Calculated properties

r2SCAN gives tetragonal Au1 Ca1 Mg1 (No. 129) an interband ε2 at 0.5 eV of 60, an interband ε2 at 0.75 eV of 22, an interband ε2 at 1 eV of 21, an interband ε2 at 1.25 eV of 23, an interband ε2 at 1.5 eV of 16 and an interband ε2 at 2 eV of 13. r2SCAN gives trigonal Al1 Cu4 Ga1 La2 (No. 164) an interband ε2 at 3 eV of 7.9 and an interband ε2 at 5 eV of 6.5. r2SCAN gives orthorhombic Al5 Cu6 Y1 (No. 70) an interband ε2 at 3 eV of 17 and an interband ε2 at 5 eV of 6.8. r2SCAN gives tetragonal Ni1 Rh1 Si2 (No. 99) an interband ε2 at 0.5 eV of 3.0, an interband ε2 at 0.75 eV of 7.5, an interband ε2 at 1 eV of 12, an interband ε2 at 1.25 eV of 21, an interband ε2 at 1.5 eV of 17 and an interband ε2 at 2 eV of 21. r2SCAN predicts that rhombohedral Ba1 Ca1 Pd2 (No. 166) has an interband ε2 at 3 eV of 8.1 and an interband ε2 at 5 eV of 3.2. r2SCAN predicts that hexagonal Al1 B1 W2 (No. 194) has an interband ε2 at 0.5 eV of 30, an interband ε2 at 0.75 eV of 27, an interband ε2 at 1 eV of 15, an interband ε2 at 1.25 eV of 10, an interband ε2 at 1.5 eV of 10 and an interband ε2 at 2 eV of 14. r2SCAN gives tetragonal Ir3 Pt1 Sc4 (No. 123) an interband ε2 at 3 eV of 6.7 and an interband ε2 at 5 eV of 18. r2SCAN gives Y2NiGa10 (I4/mmm) an interband ε2 at 0.5 eV of 99, an interband ε2 at 0.75 eV of 57, an interband ε2 at 1 eV of 27, an interband ε2 at 1.25 eV of 27, an interband ε2 at 1.5 eV of 30 and an interband ε2 at 2 eV of 36. r²SCAN+rVV10 gives TeSe (I4/m) an interband ε2 at 3 eV of 20 and an interband ε2 at 5 eV of 2.0. r2SCAN gives LaZr4Zn5 (P4/mmm) an interband ε2 at 3 eV of 14 and an interband ε2 at 5 eV of 6.1. r2SCAN predicts that MgIr (Pm-3m) has an interband ε2 at 0.5 eV of 11, an interband ε2 at 0.75 eV of 3.7, an interband ε2 at 1 eV of 2.1, an interband ε2 at 1.25 eV of 2.6, an interband ε2 at 1.5 eV of 6.1 and an interband ε2 at 2 eV of 3.8. r2SCAN gives orthorhombic Ca3 In2 Sn3 (No. 63) an interband ε2 at 0.5 eV of 56, an interband ε2 at 0.75 eV of 36, an interband ε2 at 1 eV of 26, an interband ε2 at 1.25 eV of 23, an interband ε2 at 1.5 eV of 23 and an interband ε2 at 2 eV of 27. r2SCAN gives monoclinic C4 Sc1 Zr3 (No. 13) an interband ε2 at 0.5 eV of 38, an interband ε2 at 0.75 eV of 21, an interband ε2 at 1 eV of 22, an interband ε2 at 1.25 eV of 20, an interband ε2 at 1.5 eV of 15 and an interband ε2 at 2 eV of 12. r2SCAN gives tetragonal Ga3 Pt12 Si1 (No. 123) an interband ε2 at 3 eV of 18 and an interband ε2 at 5 eV of 6.4. r2SCAN predicts that monoclinic Cu2 La3 Ni4 (No. 12) has an interband ε2 at 3 eV of 14 and an interband ε2 at 5 eV of 6.4. r2SCAN gives BaLaMg6 (Amm2) an interband ε2 at 0.5 eV of 86, an interband ε2 at 0.75 eV of 46, an interband ε2 at 1 eV of 37, an interband ε2 at 1.25 eV of 29, an interband ε2 at 1.5 eV of 21 and an interband ε2 at 2 eV of 13. r2SCAN gives CaCu4As2 (P42/mnm) an interband ε2 at 0.5 eV of 11, an interband ε2 at 0.75 eV of 9.2, an interband ε2 at 1 eV of 15, an interband ε2 at 1.25 eV of 21, an interband ε2 at 1.5 eV of 14 and an interband ε2 at 2 eV of 23. r2SCAN predicts that tetragonal Cu4 Mg1 Pd15 (No. 123) has an interband ε2 at 3 eV of 9.6 and an interband ε2 at 5 eV of 5.4. r²SCAN+rVV10 gives tetragonal Bi1 Mg1 Y2 (No. 123) an interband ε2 at 3 eV of 13 and an interband ε2 at 5 eV of 6.7. r2SCAN predicts that orthorhombic Au5 In1 La6 (No. 71) has an interband ε2 at 3 eV of 5.7 and an interband ε2 at 5 eV of 8.1. r2SCAN gives Th2Co (C2/m) an interband ε2 at 3 eV of 19 and an interband ε2 at 5 eV of 7.8. r2SCAN gives SrPdCuAl (R3m) an interband ε2 at 3 eV of 4.8 and an interband ε2 at 5 eV of 4.2. r2SCAN gives cubic Al1 Sc1 Y1 Zn1 (No. 216) an interband ε2 at 3 eV of 15 and an interband ε2 at 5 eV of 6.3. r2SCAN gives cubic Er1 Ga3 (No. 221) an interband ε2 at 3 eV of 14 and an interband ε2 at 5 eV of 6.3. r2SCAN gives hexagonal Au2 Ca1 Zn3 (No. 191) an interband ε2 at 3 eV of 4.2 and an interband ε2 at 5 eV of 5.4. r2SCAN gives hexagonal Ag6 Al4 Y1 (No. 187) an interband ε2 at 0.5 eV of 88, an interband ε2 at 0.75 eV of 50, an interband ε2 at 1 eV of 28, an interband ε2 at 1.25 eV of 27, an interband ε2 at 1.5 eV of 22 and an interband ε2 at 2 eV of 18. r2SCAN predicts that ScMgCuAu (F-43m) has an interband ε2 at 0.5 eV of 100, an interband ε2 at 0.75 eV of 53, an interband ε2 at 1 eV of 23, an interband ε2 at 1.25 eV of 11, an interband ε2 at 1.5 eV of 7.9 and an interband ε2 at 2 eV of 5.4. r2SCAN gives monoclinic Nb1 Ti1 Zr1 (No. 12) an interband ε2 at 0.5 eV of 123, an interband ε2 at 0.75 eV of 84, an interband ε2 at 1 eV of 56, an interband ε2 at 1.25 eV of 42, an interband ε2 at 1.5 eV of 32 and an interband ε2 at 2 eV of 23. r2SCAN predicts that tetragonal Al3 Co1 Pd2 (No. 123) has an interband ε2 at 0.5 eV of 34, an interband ε2 at 0.75 eV of 40, an interband ε2 at 1 eV of 40, an interband ε2 at 1.25 eV of 10, an interband ε2 at 1.5 eV of 6.1 and an interband ε2 at 2 eV of 5.8. r2SCAN predicts that orthorhombic Ca2 Zn3 (No. 63) has an interband ε2 at 3 eV of 3.5 and an interband ε2 at 5 eV of 4.4. r2SCAN predicts that tetragonal Ba3 Cu2 Zn1 (No. 123) has an interband ε2 at 3 eV of 6.9 and an interband ε2 at 5 eV of 4.3. r²SCAN+rVV10 gives Sb3Te (Cmcm) an interband ε2 at 3 eV of 5.2 and an interband ε2 at 5 eV of 1.8.